Computed values

Formula & Space group & System & Method & Remark & Result \\
\hline
Cr₃Si & Fm3̄m & [001] axis strained uniaxially by -1.6% & LDA & doubtful & near-Fermi-level density of states (DOS, window half-width ≈ 0.2 eV) 0.772 states/eV per atom; mean carrier speed at the Fermi energy 2.322 10⁵ m/s; spin polarization near the Fermi level -45.20 %; maximum local spin moment 1.531 μB \\
Ti₃VC₄ & Pm3̄m & - & RPA@r2SCAN & - & excess enthalpy over a mechanical mixture of Fm3̄m TiC and Fm3̄m VC 3.581 meV/atom \\
Sr₃Ca₃SnS₈ & R3̄m & - & HSE06 & - & calculated direct band gap 2.107 eV \\
2H-YCuO2 & P63/mmc & - & PBEsol & doubtful: two programs disagree under PBEsol & k at 193 nm 0.736 \\